Compound  Space group  Theory  Remark  Energy of formation [eV/atom]
AuSnSb2  Cmmm  DFT-PBEsol  -  -0.05
SrPbTi2O6  Pmm2, #25  optB88-vdW  doubtful: it includes the strain energy of another functional's geometry  -3.14
YSH  P-6m2  RPA@r2SCAN  -  -1.83
Ba3In2O6  I4/mmm  rSCAN  doubtful: it includes the strain energy of another functional's geometry  -2.45
LGSe  I-42d, #122  hybrid DFT (HSE06)  -  -1.05
TlMgInI2Br4  C2  DFT (r2SCAN)  -  -1.24
HRhSe2  Pmn21, #31  DFT-PBEsol  doubtful: it includes the strain energy of another functional's geometry  -0.22
Na3H2F  I4/mmm, #139  TPSS  doubtful: it includes the strain energy of another functional's geometry  -1.06
Al2In2AsBi3  Pmm2, #25  DFT (LDA)  -  -0.06
SrTiPt2Ga  I-4m2, #119  rSCAN  doubtful: it includes the strain energy of another functional's geometry  -0.87
Mg4Cu4As3P  I4mm, #107  DFT (LDA)  doubtful: it includes the strain energy of another functional's geometry  -0.38
In2Al3P5  I-4m2, #119  TM  -  -0.37